Formula, Symmetry, Method, Density ρ [g/cc], DOS at the Fermi level [per eV per atom]
hexagonal LaCuP, P-6m2, LDA, 6.83, 1.00